a tetragonal YRhBi<sub>2</sub>(100) slab (P4/nmm, No. 129) (6.8 Å film) was studied in r2SCAN meta-GGA, where its work function equals 4.0 eV.
Within r2SCAN meta-GGA, trigonal ordered Ta<sub>0.75</sub>Nb<sub>1.25</sub>C (P3m1, No. 156) is found to have a lattice constant a of 6.249 Å and a lattice constant c of 19.87 Å.
BaLaTe2 (R3m) was studied in HSE06 hybrid DFT, where its density of states within about 0.4 eV of the Fermi level equals 0.484 states/eV per atom.
A Zn-for-Ag substitution in tetragonal Mg<sub>2</sub>La<sub>3</sub>Ag (P4/mmm, No. 123) (1 in 4) was studied in WC, where its density of states within about 0.4 eV of the Fermi level equals 1.056 states/eV per atom.
orthorhombic CaMgZn<sub>2</sub>Se<sub>4</sub> (Amm2, No. 38) was studied in DFT (PBEsol), where its mean electron mass equals 0.17 m_e.
hexagonal Zr<sub>3</sub>Ti<sub>3</sub>Sn<sub>2</sub>Si (P-62m, No. 189) was studied in HSE06 hybrid DFT, where its bulk modulus equals 123 GPa.
Within BEEF-vdW, orthorhombic ordered Hf<sub>0.5</sub>Zr<sub>0.5</sub>InN<sub>2</sub> (Imma, No. 74) (remark: doubtful: it includes the strain energy of another functional's geometry) is found to have an energy of mixing from HfInN2 and ZrInN2 in the P4/nmm structure of -1.781 meV/atom.
Within WC, cubic NbAg<sub>3</sub> (Fm-3m, No. 225) is found to have a calculated band gap of 0.0 eV.
Within DFT (PBEsol), cubic Rb<sub>2</sub>AgNiF<sub>6</sub> (Fm-3m, No. 225) is found to have a net moment of 0.1 μB/atom.
The (110) surface of La4YGa5 (P4/mmm) (7.8 Å film) was studied in r2SCAN meta-GGA, where its density of states within about 0.2 eV of the Fermi level equals 1.036 states/eV per atom.
Zr substituting for Nb in HfNb2Mo3 (P4/mmm) (1 in 8) was studied in DFT (PBEsol), where its substitution energy equals 0.5 eV.
Within HSEsol, an orthorhombic Mg<sub>4</sub>La<sub>2</sub>PtAg(110) slab (Amm2, No. 38) (5.8 Å film) is found to have a density of states within about 0.2 eV of the Fermi level of 0.598 states/eV per atom.
The (100) surface of K2NaSbO4 (I-4) (6.1 Å film) was studied in DFT-LDA, where its ionization energy equals 5.8 eV.
hexagonal Ba<sub>4</sub>Zn<sub>3</sub>F<sub>14</sub> (P-62m, No. 189) was studied in B3PW91, where its calculated band gap equals 7.6 eV.
trigonal Zr<sub>2</sub>Sn<sub>3</sub>MoSe<sub>12</sub> (P312, No. 149) was studied in rev-vdW-DF2, where its density equals 5.819 g/cm³, its mean distance to the nearest neighbour equals 2.666 Å, its lattice constant a equals 6.653 Å, its lattice constant c equals 11.78 Å, its mean distance from Sn to its 6 nearest neighbours equals 2.775 Å and its mean distance from Mo to its 6 nearest neighbours equals 2.567 Å.
hcp Rb (P63/mmc) was studied in r2SCAN meta-GGA, where its density of states within about 0.4 eV of the Fermi level equals 0.845 states/eV per atom.